## adsorbate-free Ru(0001), band of the C-C stretch of CH bonded to two C and Ru (mixed with the skeletal bend at Ru bonded to two C and 9 Ru; bend of CH bonded to two C and Ru; the 3rd highest in wavenumber of 4 such; one mode per cell) at the reacting site after the step C5H5* → C5H4* + H* (earlier: Cp is adsorbed alone), cell area 1.0 nm²
DFT-PBEsol results
remark: the product may have lower forms
average length of the stretching bonds: 1.467 Å

## otherwise H-passivated (110) surface of Ge, band of the Ge-H stretch of GeH bonded to three Ge (2 modes per cell) beside the reacting site before the step H2S(g) → SH* + H* (at two bonded surface atoms (bare Ge and bare Ge)), cell area 1.4 nm²
r2SCAN+rVV10 results
average length of the stretching bonds: 1.547 Å
bond-projected interatomic force constant in Cartesian coordinates: 14.5 eV/Å²

## amorphous InGaZnO4 with 6.9 OH per nm², band of the Hf-O stretch of O bonded to Hf and two Zn (mixed with the symmetric Zn-O stretch of O bonded to Hf and two Zn; one mode per cell) at the reacting site after the step O-H* + O-HfCl3* → (O)2HfCl2* + HCl (earlier: HfCl4 binds at O-H and loses Cl as HCl), 1.2 nm² cell
rev-vdW-DF2 results
remark: one small patch, and a learned potential made the glass; the product may have lower forms
average length of the stretching bonds: 1.946 Å

## α-cristobalite SiO2(101) with 4.9 single silanols per nm², band of the O-H stretch of weakly hydrogen-bonded OH bonded to Si (one mode per cell) at the reacting site after the step O-SiMe3* + SiH2Cl2 → O-SiH2Cl* + SiMe3Cl (earlier: SiMe3(NMe2) binds at O-H and loses NMe2 as HNMe2), 1.6 nm² cell
DFT-PBEsol results
remark: the product may have lower forms
average length of the stretching bonds: 0.979 Å

## Cl-covered Si(001)-2×1, band of the Ge-Si stretch of Si bonded to three Cl and Ge (mixed with the symmetric Si-Cl stretch of Cl bonded to Si; skeletal bend at Si bonded to three Cl and Ge; one mode per cell) at the reacting site after the step SiCl2(g) + Cl* → SiCl3* (at a surface Ge atom next to Si), 2.4 nm² cell
r2SCAN+rVV10 results
remark: the product may have lower forms
average length of the stretching bonds: 2.391 Å
bond-projected interatomic force constant in Cartesian coordinates: 8.3 eV/Å²
participation of the named motion in the band: 40 %

## surface-hydroxylated α-Al₂O₃(0001) with bridge-bonded OH at an areal density of 15.3 nm⁻², band of the Al-O stretch of OH bonded to two Al and Ru (one mode per cell) at the reacting site after the step Ru(chd)(CO)3 → Ru(chd)(CO)2* + CO (chd = 1,3-cyclohexadiene), cell area 1.4 nm²
rev-vdW-DF2 results
remark: the product may have lower forms
average length of the stretching bonds: 1.877 Å

## bare anatase TiO2(101), band of the Mo-O stretch of O bonded to Mo and Ti (one mode per cell) at the reacting site before the step MoO2Cl* → MoO2* + Cl* (earlier: MoO2Cl2 dissociates at its bond to Cl), 1.2 nm² cell
DFT-PBEsol results
average length of the stretching bonds: 1.753 Å

## ZB ZnS(110) at a coverage of 1 H₂S per top-layer Zn (2/3 as H₂S*, 1/3 as SH* + H*), band of the Mo-O stretch of O bonded to Mo (the higher in wavenumber of 2 such; one mode per cell) at the reacting site after the step S-H* + MoO2Cl2 → S-MoO2Cl* + HCl, cell area 1.2 nm²
r2SCAN+rVV10 results
remark: the product may have lower forms
average length of the stretching bonds: 1.684 Å
bond-projected interatomic force constant in Cartesian coordinates: 49.8 eV/Å²

## amorphous HfO₂ surface with 6.7 OH groups per nm², band of the symmetric Hf-O stretch of OH bonded to two Hf (mixed with the Hf-O stretch of OH bonded to Hf; one mode per cell), cell area 1.2 nm²
rev-vdW-DF2 results
remark: one small patch, and a learned potential made the glass
average length of the stretching bonds: 2.125 Å

## Si₀.₅Ge₀.₅(100) with each dimer bearing OH at its Si end and H at its Ge end, on alternating sides from dimer to dimer along the row, band of the symmetric C-H stretch of CH3 bonded to Si (3 modes per cell) at the reacting site after the step O-H* + SiMe3(NMe2) → O-SiMe3* + HNMe2, cell area 1.2 nm²
DFT-PBEsol results
remark: one random arrangement of the alloy; the product may have lower forms
average length of the stretching bonds: 1.105 Å

## pristine GaAs(110), band of the antisymmetric C-H stretch of CH3 bonded to Si (6 modes per cell) at the reacting site after the step SiMe3(NMe2) → SiMe3* + NMe2*, cell area 1.4 nm²
rev-vdW-DF2 results
remark: the product may have lower forms
average length of the stretching bonds: 1.103 Å

## NH₂/NH-terminated amorphous Si₃N₄ (4.3 NH₂/nm², 4.3 NH/nm²), band of the antisymmetric N-H stretch of weakly hydrogen-bonded NH2 bonded to Si (one mode per cell) at the reacting site after the step N-H* + SiMe3(NMe2) → N-SiMe3* + HNMe2, cell area 1.2 nm²
rev-vdW-DF2 results
remark: one small patch, and a learned potential made the glass; the product may have lower forms
average length of the stretching bonds: 1.026 Å

## AlN(0001) with three OH and one H₂O per four surface Al atoms (one adsorbate on each), band of the Al-O stretch of OH2 bonded to Al (mixed with the motion of the slab's own bonds; 3 modes per cell), cell area 1.0 nm²
DFT-PBEsol results
remark: the slab has an unscreened polarization field
average length of the stretching bonds: 1.842 Å

## adsorbate-free Al(111), band of the antisymmetric Al-O stretch of O bonded to three Al (the lower in wavenumber of 2 such; one mode per cell) at the reacting site after the step MoO2Cl2 → MoOCl2* + O*, cell area 1.1 nm²
DFT-PBEsol results
remark: the product may have lower forms
average length of the stretching bonds: 1.845 Å

## adsorbate-free Rh(111), band of the O-C stretch of CH3 bonded to O (one mode per cell) at the reacting site before the step OMe* + H* → MeOH (earlier: MeOH dissociates at a bond to H), cell area 1.0 nm²
DFT-PBEsol results
average length of the stretching bonds: 1.425 Å

## hydroxylated hexagonal La2O3(0001), with 10.0 OH per nm², band of the Mo-O stretch of O bonded to Mo (one mode per cell) at the reacting site after the step O-H* + MoO2Cl2 → O-MoO2Cl* + HCl, 1.2 nm² cell
rev-vdW-DF2 results
remark: one of several forms of this termination; the product may have lower forms
average length of the stretching bonds: 1.712 Å

## adsorbate-free Ir(111), band of the symmetric N-C stretch of CH3 bonded to N (one mode per cell) at the reacting site after the step SiMe3* → SiMe2* + Me* (earlier: SiMe3(NMe2) dissociates at its bond to NMe2), cell area 1.0 nm²
DFT-PBEsol results
remark: the product may have lower forms
average length of the stretching bonds: 1.463 Å

## adsorbate-free Mo(110), band of the symmetric Mo-O stretch of O bonded to C and two Mo (mixed with the symmetric Mo-C stretch of C bonded to three Mo, O and W; one mode per cell) at the reacting site after the step W(CO)6 → W(CO)5* + CO*, cell area 1.1 nm²
DFT-PBEsol results
remark: the product may have lower forms
average length of the stretching bonds: 2.131 Å